First-principles data

| formula | symmetry | functional | result |
|---|---|---|---|
| LaRbTe2O8 | C2/c | r2SCAN | closest Te–O contact distance 1.84 Å; closest La–O contact distance 2.32 Å; closest Rb–O contact distance 2.89 Å |
| CoY2La | Cmcm | r2SCAN | closest La–Co contact distance 2.62 Å; closest Y–Co contact distance 2.84 Å |